Computed values

Crystal & Symmetry & System & Functional & Remark & Result \\
\hline
4H-SiC & - & substitutional N on the C site paired with interstitial N, ground-state configuration in each charge state & r²SCAN & not checked against measurements & lowest principal value of the elastic dipole (positive if it expands the crystal) (charge +1, Fermi level at the valence band top) 2.6 eV; middle principal value of the elastic dipole (positive if it expands the crystal) (charge +1, Fermi level at the valence band top) 5.8 eV; highest principal value of the elastic dipole (positive if it expands the crystal) (charge +1, Fermi level at the valence band top) 27.6 eV \\
HfZrO4 & Pc & La on Hf's site next to La on Zr's site, an ordered alloy, in its lowest form at each charge & r²SCAN & not checked against measurements & lowest principal value of the elastic dipole (positive if it expands the crystal) (charge 0) 30.3 eV; middle principal value of the elastic dipole (positive if it expands the crystal) (charge 0) 40.2 eV; highest principal value of the elastic dipole (positive if it expands the crystal) (charge 0) 47.2 eV \\
cubic Y2O3 & - & interstitial C, in the lowest-energy configuration along its migration path & PBEsol & a rival form or path lies close; not checked against measurements & lowest principal value of the elastic dipole (positive if it expands the crystal) (charge -2, Fermi level at the valence band top) 5.0 eV; middle principal value of the elastic dipole (positive if it expands the crystal) (charge -2, Fermi level at the valence band top) 7.7 eV; highest principal value of the elastic dipole (positive if it expands the crystal) (charge -2, Fermi level at the valence band top) 19.7 eV \\
θ-Al2O3 & C2/m & Mg on Al's site next to Si on Al's site, in its lowest form at each charge & HSE06 & the supercell may bias an open shell's anisotropy; not checked against measurements & lowest principal value of the elastic dipole (positive if it expands the crystal) (charge +1, Fermi level at the valence band top) 0.9 eV; middle principal value of the elastic dipole (positive if it expands the crystal) (charge +1, Fermi level at the valence band top) 6.0 eV; highest principal value of the elastic dipole (positive if it expands the crystal) (charge +1, Fermi level at the valence band top) 8.7 eV \\
MgO & - & substitutional N on the O site paired with substitutional Sc on the Mg site, ground-state configuration in each charge state & r²SCAN & not checked against measurements & lowest principal value of the elastic dipole (positive if it expands the crystal) (charge 0) 7.0 eV; middle principal value of the elastic dipole (positive if it expands the crystal) (charge 0) 7.0 eV; highest principal value of the elastic dipole (positive if it expands the crystal) (charge 0) 7.5 eV \\
ZnTe & - & substitutional Cl on the Te site paired with interstitial H, ground-state configuration in each charge state & HSE06 & the pair may not be bound; not checked against measurements & lowest principal value of the elastic dipole (positive if it expands the crystal) (charge +2, Fermi level at the valence band top) 7.8 eV; middle principal value of the elastic dipole (positive if it expands the crystal) (charge +2, Fermi level at the valence band top) 9.1 eV; highest principal value of the elastic dipole (positive if it expands the crystal) (charge +2, Fermi level at the valence band top) 10.2 eV \\
hexagonal La2O3 & P-3m1 & substitutional F on the O site paired with substitutional Sr on the La site, ground-state configuration in each charge state & r²SCAN & the pair may not be bound; not checked against measurements & lowest principal value of the elastic dipole (positive if it expands the crystal) (charge -2, Fermi level at the valence band top) 0.8 eV; middle principal value of the elastic dipole (positive if it expands the crystal) (charge -2, Fermi level at the valence band top) 9.0 eV; highest principal value of the elastic dipole (positive if it expands the crystal) (charge -2, Fermi level at the valence band top) 9.5 eV \\
BN & F-43m & substitutional Be on the B site paired with substitutional S on the N site, ground-state configuration in each charge state & DD-r2SCAN & not checked against measurements & lowest principal value of the elastic dipole (positive if it expands the crystal) (charge 0) 25.5 eV; middle principal value of the elastic dipole (positive if it expands the crystal) (charge 0) 30.3 eV; highest principal value of the elastic dipole (positive if it expands the crystal) (charge 0) 30.3 eV \\
sinoite (Si2N2O) & - & substitutional F on the O site paired with substitutional P on the Si site, ground-state configuration in each charge state & HSE06 & not checked against measurements & lowest principal value of the elastic dipole (positive if it expands the crystal) (charge -2, Fermi level at the valence band top) 12.6 eV; middle principal value of the elastic dipole (positive if it expands the crystal) (charge -2, Fermi level at the valence band top) 17.0 eV; highest principal value of the elastic dipole (positive if it expands the crystal) (charge -2, Fermi level at the valence band top) 21.2 eV \\
quartz (SiO2) & P3221 & substitutional Al on the Si site paired with interstitial Na, ground-state configuration in each charge state & DD-r2SCAN & the supercell may bias an open shell's anisotropy; not checked against measurements & lowest principal value of the elastic dipole (positive if it expands the crystal) (charge +1, Fermi level at the valence band top) -0.9 eV; middle principal value of the elastic dipole (positive if it expands the crystal) (charge +1, Fermi level at the valence band top) 4.8 eV; highest principal value of the elastic dipole (positive if it expands the crystal) (charge +1, Fermi level at the valence band top) 10.6 eV \\
rutile SnO2 & - & substitutional Rh on the Sn site, ground-state configuration in each charge state & r²SCAN & not checked against measurements & lowest principal value of the elastic dipole (positive if it expands the crystal) (charge -1, Fermi level at the valence band top) -3.0 eV; middle principal value of the elastic dipole (positive if it expands the crystal) (charge -1, Fermi level at the valence band top) -2.3 eV; highest principal value of the elastic dipole (positive if it expands the crystal) (charge -1, Fermi level at the valence band top) -1.4 eV \\
rhombohedral LaAlO3 & R-3c & substitutional S on the O site paired with an O vacancy defect, in the lowest-energy configuration along its migration path & PBEsol & rough, as the host's stress is far from linear; a rival form or path lies close; not checked against measurements & lowest principal value of the elastic dipole (positive if it expands the crystal) (charge +2, Fermi level at the valence band top) 13.9 eV; middle principal value of the elastic dipole (positive if it expands the crystal) (charge +2, Fermi level at the valence band top) 18.9 eV; highest principal value of the elastic dipole (positive if it expands the crystal) (charge +2, Fermi level at the valence band top) 26.1 eV \\
wurtzite GaN & P63mc & Be on Ga's site next to Ge on Ga's site, in its lowest form at each charge & DD-r2SCAN & not checked against measurements & lowest principal value of the elastic dipole (positive if it expands the crystal) (charge 0) -11.1 eV; middle principal value of the elastic dipole (positive if it expands the crystal) (charge 0) -10.8 eV; highest principal value of the elastic dipole (positive if it expands the crystal) (charge 0) -9.7 eV \\
monoclinic HfO2 & P21/c & substitutional F on the O site paired with substitutional S on the O site, ground-state configuration in each charge state & HSE06 & not checked against measurements & lowest principal value of the elastic dipole (positive if it expands the crystal) (charge -1, Fermi level at the valence band top) 7.8 eV; middle principal value of the elastic dipole (positive if it expands the crystal) (charge -1, Fermi level at the valence band top) 14.6 eV; highest principal value of the elastic dipole (positive if it expands the crystal) (charge -1, Fermi level at the valence band top) 21.9 eV \\
GaAs & - & substitutional S on the As site paired with substitutional Sn on the Ga site, ground-state configuration in each charge state & r²SCAN & the pair may not be bound & lowest principal value of the elastic dipole (positive if it expands the crystal) (charge +2, Fermi level at the valence band top) 5.5 eV; middle principal value of the elastic dipole (positive if it expands the crystal) (charge +2, Fermi level at the valence band top) 5.8 eV; highest principal value of the elastic dipole (positive if it expands the crystal) (charge +2, Fermi level at the valence band top) 5.8 eV \\
HfSiO4 & I41/amd & Al on Si's site next to N on O's site, in its lowest form at each charge & HSE06 & the supercell may bias an open shell's anisotropy; not checked against measurements & lowest principal value of the elastic dipole (positive if it expands the crystal) (charge +3, Fermi level at the valence band top) 1.8 eV; middle principal value of the elastic dipole (positive if it expands the crystal) (charge +3, Fermi level at the valence band top) 11.0 eV; highest principal value of the elastic dipole (positive if it expands the crystal) (charge +3, Fermi level at the valence band top) 21.6 eV \\
AlN & - & substitutional Y on the Al site paired with substitutional Zr on the Al site, ground-state configuration in each charge state & r²SCAN & not checked against measurements & lowest principal value of the elastic dipole (positive if it expands the crystal) (charge 0) 18.4 eV; middle principal value of the elastic dipole (positive if it expands the crystal) (charge 0) 34.0 eV; highest principal value of the elastic dipole (positive if it expands the crystal) (charge 0) 36.4 eV \\
zircon-type ZrSiO4 & - & substitutional F on the O site paired with an O vacancy defect, ground-state configuration in each charge state & HSE06 & not checked against measurements & lowest principal value of the elastic dipole (positive if it expands the crystal) (charge +1, Fermi level at the valence band top) -8.0 eV; middle principal value of the elastic dipole (positive if it expands the crystal) (charge +1, Fermi level at the valence band top) -3.6 eV; highest principal value of the elastic dipole (positive if it expands the crystal) (charge +1, Fermi level at the valence band top) 0.0 eV \\
baddeleyite (ZrO2) & - & substitutional C on the O site paired with substitutional Ge on the Zr site, ground-state configuration in each charge state & HSE06 & not checked against measurements & lowest principal value of the elastic dipole (positive if it expands the crystal) (charge +2, Fermi level at the valence band top) -4.7 eV; middle principal value of the elastic dipole (positive if it expands the crystal) (charge +2, Fermi level at the valence band top) 15.1 eV; highest principal value of the elastic dipole (positive if it expands the crystal) (charge +2, Fermi level at the valence band top) 16.8 eV \\
alpha-CaF2 & - & F self-interstitial paired with the F self-interstitial, ground-state configuration in each charge state & r²SCAN & the supercell may bias an open shell's anisotropy; not checked against measurements & lowest principal value of the elastic dipole (positive if it expands the crystal) (charge 0) 5.8 eV; middle principal value of the elastic dipole (positive if it expands the crystal) (charge 0) 8.2 eV; highest principal value of the elastic dipole (positive if it expands the crystal) (charge 0) 10.9 eV \\
cubic Sc2O3 & Ia-3 & interstitial Au, in the lowest form on its migration path & HSE06 & a rival form or path lies close; not checked against measurements & lowest principal value of the elastic dipole (positive if it expands the crystal) (charge +1, Fermi level at the valence band top) 11.9 eV; middle principal value of the elastic dipole (positive if it expands the crystal) (charge +1, Fermi level at the valence band top) 17.5 eV; highest principal value of the elastic dipole (positive if it expands the crystal) (charge +1, Fermi level at the valence band top) 21.2 eV \\
tetragonal GeO2 & - & interstitial He, in the lowest-energy configuration along its migration path & HSE06 & not checked against measurements & lowest principal value of the elastic dipole (positive if it expands the crystal) (charge 0) 2.1 eV; middle principal value of the elastic dipole (positive if it expands the crystal) (charge 0) 2.5 eV; highest principal value of the elastic dipole (positive if it expands the crystal) (charge 0) 10.8 eV \\
Ni & - & Au-vacancy complex, in the lowest-energy configuration along its migration path & RPBE & this method missed its lab check & lowest principal value of the elastic dipole (positive if it expands the crystal) 2.1 eV; middle principal value of the elastic dipole (positive if it expands the crystal) 4.7 eV; highest principal value of the elastic dipole (positive if it expands the crystal) 5.2 eV \\
ZnO & - & substitutional Cu on the Zn site paired with substitutional Si on the Zn site, ground-state configuration in each charge state & HSE06 & not checked against measurements & lowest principal value of the elastic dipole (positive if it expands the crystal) (charge +1, Fermi level at the valence band top) -1.1 eV; middle principal value of the elastic dipole (positive if it expands the crystal) (charge +1, Fermi level at the valence band top) 0.2 eV; highest principal value of the elastic dipole (positive if it expands the crystal) (charge +1, Fermi level at the valence band top) 2.6 eV \\